First-principles data

r2SCAN meta-GGA predicts that intermetallic SrAu5Ga2 (space group Immm, #71) has an imaginary dielectric function ε_2 (interband only) at 3 eV of 6.2 and an imaginary dielectric function ε_2 (interband only) at 5 eV of 5.4. r2SCAN meta-GGA predicts that Ca12AuZn6 (space group Im-3) has an Au-site V_zz of 0.00 ×10²¹ V/m². r2SCAN meta-GGA gives intermetallic CaMg2Au4Ga (space group R-3m, #166) a ⟨V_Bader⟩(Ca) of 13.7 Å^3, a ⟨V_Bader⟩(Mg) of 6.2 Å^3, a ⟨V_Bader⟩(Au) of 28.9 Å^3 and a ⟨V_Bader⟩(Ga) of 13.8 Å^3. r2SCAN + spin-orbit coupling gives BaSrGeO4 (space group P2_1/m, #11) a spin splitting of the valence band of 0.00 meV, a valence-band linear Rashba/Dresselhaus spin-splitting coefficient of 0.00 eV Å, a conduction-electron spin splitting of 0.00 meV and a conduction-band spin-splitting constant α of 0.00 eV Å.